Simulation summary

We ran r²SCAN on HfIn$_4$Sc [F$\bar{4}$3m] and found that its formation energy is -0.1 eV atom⁻¹.